Formula  System  Functional  Energy relative to the unstrained cell [meV/atom]  Uniaxial stress, positive in tension [GPa]
β′-RuTa  +0.75% uniaxial strain along [001]  PET-OMat-S (machine-learned potential)  0.617  1.651